## trigonal ZrPCl (P3m1), under biaxial strain of +2.4% in the (0001) plane
DFT-LDA results
theoretical smallest direct gap: 1.820 eV

## trigonal Mn2CoO3 (P-3m1)
DFT (PBE) results
net moment: 1.90 μB/atom

## tetragonal Ti2CdSi (I4/mmm)
DFT (PBEsol) results
energy of formation: -0.31 eV/atom

## monoclinic K2ClBr (C2/m), +4.5% shear deformation between [100] and [010]
PET-OMAD-S (machine-learned potential) results
energy relative to the unstrained cell: 2.917 meV/atom
shear stress: 0.640 GPa

## trigonal HfSi5C6 (P3m1)
DFT (PBE) results
hole mass (harmonic mean over directions): 0.766 m_e

## Pb2AlNbO6 (P4/mmm)
DFT (PBE) results
volume: 12.6 Å³/atom

## hexagonal Zr3Si3P8 (P-6)
PET-OMAD-S (machine-learned potential) results
energy of formation: -0.23 eV/atom

## monoclinic La2LuAlO6 (C2/m)
r2SCAN meta-GGA results
mean electron mass: 1.06 m_e